Compound, Space group, Method, Result
UNiRuPt, Pmmm, r2SCAN meta-GGA, interband ε2 (0.5 eV) 38; interband ε2 (0.75 eV) 37; interband ε2 (1 eV) 36; interband ε2 (1.25 eV) 37; interband ε2 (1.5 eV) 29; interband ε2 (2 eV) 30
Hf₃Mn₂In₃, P6̄2m, r2SCAN meta-GGA, permittivity at 633 nm (ε1) -1.4; permittivity at 633 nm (ε2) 19